First-principles data

Compound, System, Theory, Remark, Result
HF on non-crystalline Si3N4 with surface densities of 4.3 NH2 and 4.3 NH per nm², "coverage 0.86 × 10¹⁴ cm⁻², molecular state", RPA+rSE@PBEsol//r2SCAN+rVV10, "not checked against measurements; one small patch, and a learned potential made the glass; the surface is metastable, as it has a lower form", ΔE_ads (negative means binding) -0.92 eV
"O2 adsorbed on a free monolayer of MoS2, with one top S in 16 missing", "coverage 0.72 per nm², intact", rev-vdW-DF2//r2SCAN+rVV10, not checked against measurements, ΔE_ads (negative means binding) -2.25 eV
BEt3 adsorbed on α-cristobalite SiO2(101) with 4.9 single silanols per nm², "coverage 0.61 per nm², intact", RPBE-D3//r2SCAN+rVV10, the same calculation in r2SCAN+rVV10 missed its lab check, ΔE_ads (negative means binding) -0.45 eV
ZrI4 adsorbed on Si-terminated ZrSi2(021) (axes c < a < b), -, rev-vdW-DF2, "this method missed its lab check; some starts fell apart, so it may be short-lived", "binding energy to the surface (negative if bound) -2.29 eV; E_form (ref. Zr(s), HI(g), H2(g)) -7.37 eV"
"H2O adsorbed on GaAs(100)-(2×2), ending in As-S pairs", "coverage 0.78 per nm², intact", HSE06-D3//r2SCAN+rVV10, not checked against measurements, ΔE_ads (negative means binding) -0.42 eV
OH on the fully Si–Cl terminated Si(111) surface, "coverage 0.87 × 10¹⁴ cm⁻², molecular state", ωB97M-V//r2SCAN+rVV10, not checked against measurements, ΔE_ads (negative means binding) -1.88 eV
Ru(dmbd)(CO)3 adsorbed on Ru(0001), "dmbd: 2,3-dimethylbutadiene", r2SCAN+rVV10//rev-vdW-DF2, "the same calculation in rev-vdW-DF2 missed its lab check; a ligand is bound by another atom than usual; some starts fell apart, so it may be short-lived", "binding energy to the surface (negative if bound) -4.39 eV; formation energy (reference phases: Ru(s), CH4(g), H2O(g), H2(g)) 8.26 eV"
"XeF2 adsorbed on chlorinated monoclinic HfO2(-111), with 2.3 terminal Cl and 6.9 bridging Cl per nm²", "coverage 0.76 per nm², intact", rev-vdW-DF2//r2SCAN+rVV10, "not checked against measurements; at best metastable, as a reacted form is lower in r2SCAN+rVV10", ΔE_ads (negative means binding) -0.28 eV